| Crystal | System | Functional | Remark | Result |
|---|---|---|---|---|
| a C vacancy near the interface of SiO2 on the polar faces of 4H-SiC | 0.6 Å into the 4H-SiC from interface 2, the C face, (000-1), of 4H-SiC against SiO2, at a site bonded to 4 Si | HISS | one site in one model; the defect moves or rebonds away from this site; the same calculation in HSE06 missed its lab check | Fermi level above the 4H-SiC VBM at which charge states +2 and +1 have equal formation energy 1.67 eV; Fermi level above the 4H-SiC VBM at which charge states +1 and 0 have equal formation energy 2.35 eV |
| amorphous indium gallium zinc oxide with an atomic ratio of In:Ga:Zn = 5:1:6 | O atom (neighbours Ga at 1.83 Å (which has 4 O), In at 2.07 Å (5 O), In at 2.19 Å (6 O)), defect-free, quenched sample 2, 1 eV broadening, energy scale calibrated to ZnO's measured peak | r2SCAN with a full core hole | not checked against measurements; a learned potential made the glass | oxygen K-edge photoabsorption cross section at peak 1 of 2 1.02 Mb; O K-edge absorption cross section at the 2nd of 2 peaks 0.75 Mb |